the reaction MoCp(CO)2(NO)* → MoCp(CO)(NO)* + CO* on Mo(110) precovered with 1.1 (Cp) per nm², 1.75 nm² cell / rev-vdW-DF2 (remark: this method missed its lab check on clean surfaces' barriers; the barrier may be too high, as the path starts above the reactants' lowest state; the clean surface's value is doubtful) / ΔΔE_TS (covered − clean, each vs. gas phase) 0.11 eV
the reaction Ru(chd)(CO)3* → Ru(CO)3* + chd* on Ru(0001) precovered with 7.5 H per nm², 1.59 nm² cell, chd: 1,3-cyclohexadiene / r²SCAN+rVV10//rev-vdW-DF2 (remark: the same calculation in rev-vdW-DF2 missed its lab check on clean surfaces' barriers; DFT didn't follow the whole path; the clean surface's value is doubtful) / ΔΔE_TS (covered − clean, each vs. gas phase) 0.58 eV